{"compound": "villiaumite (sodium fluoride)", "system": "(001)-oriented surface, 4.5 Å thick film", "method": "DFT-PBE", "electron affinity χ [eV]": 1.10}